DFT results

Calculations on the (010) surface of orthorhombic ordered CdTe0.75Se0.25 in No. 25 (outermost layer CdSe, subsurface CdTe, from the bulk band edges) with r2SCAN+rVV10 yield an IP of 5.54 eV.

Calculations on the (22-1) surface of lithiowodginite (LiTa3O8) (outermost layer O, subsurface O, 2 O, O, O and LiTa3, from the bulk band edges) with HSE06 yield an IP of 8.78 eV.

With HSE06, we obtain for the (100) surface of HfGe2O6 in C2/c (ending in O over Ge, O and O, from the bulk band edges) an IP of 9.42 eV.

With r2SCAN, we obtain for the (001) surface of Ca2V2O7 in P-1 (ending in O over O and O, from the bulk band edges) an IP of 8.57 eV.

Calculations on the (101) surface of tetragonal K4OBr2 in No. 139 (outermost layer half a layer of K, subsurface Br, from the bulk band edges) with r2SCAN+rVV10 yield an IP of 2.52 eV.

With r2SCAN+U, we obtain for the (110) surface of wolframite-type MnMoO4 in No. 13 (outermost layer 2 O, subsurface MnMo, from the bulk band edges) an IP of 6.92 eV.

With r2SCAN+rVV10, we obtain for the (110) surface of sulvanite-type Cu3VTe4 in P-43m (ending in half a plane of Cu2Te2 over CuVTe2, from the bulk band edges) an IP of 4.47 eV.

With r2SCAN+rVV10, we obtain for the (010) surface of AgCdInSe3 in Cm (ending in AgCdInSe3 over AgCdInSe3, from the bulk band edges) an IP of 5.40 eV.

With r2SCAN+U, we obtain for the (100) surface of Sr2NbMoO6 in C2/m (ending in 2 O over NbMo, from the bulk band edges) an IP of 4.13 eV.

With r2SCAN, we obtain for the (111) surface of monoclinic Ca5AgO6 in No. 12 (outermost layer Ca2O2, subsurface CaAgO2, from the bulk band edges) an IP of 3.66 eV.

Calculations on the (100) surface of orthorhombic ordered Cd0.5Zn0.5Se in No. 31 (outermost layer CdZnSe2, subsurface CdZnSe2, from the bulk band edges) with HSE06 yield an IP of 6.11 eV.

With HSE06, we obtain for the (110) surface of Ag2CdGeTeSe3 in Cm (ending in half a plane of Cd over Te, from the bulk band edges) an IP of 5.35 eV.

With HSE06, we obtain for the (010) surface of monoclinic Cs(NH3)OH in No. 14 (outermost layer H, subsurface NH, from the bulk band edges) an IP of 5.58 eV.

With r2SCAN+rVV10, we obtain for the (001) surface of tetragonal Ba2HfTe2S2 in No. 139 (outermost layer Te, subsurface Ba, from the bulk band edges) an IP of 4.89 eV.

With HSE06, we obtain for the (110) surface of orthorhombic Ta2O5 in No. 55 (outermost layer O, subsurface O and Ta, from the bulk band edges) an IP of 8.40 eV.

With HSE06, we obtain for the (103) surface of tetragonal Sr3Sc2O6 in No. 139 (outermost layer Sr, subsurface 2 O, from the bulk band edges) an IP of 4.12 eV.